First-principles data

CdZnO2 (Cm), Cm order with 44% unlike pairs by revPBE (remark: doubtful: it includes the strain energy of another functional's geometry) => E_rel (reference: Cm ordering, 61% unlike pairs) 20.43 meV per atom